DFT results

According to r2SCAN, bismuth substituting for arsenic (Bi_As) (site 3 of 3) in Ga7P2As5 (space group I-4m2) (1 in 10) has a lattice constant a of 3.997 Å, a lattice constant c of 39.55 Å, a mean distance from the doped site to its 4 nearest neighbours of 2.631 Å and a change in volume per atom of 2.540 %.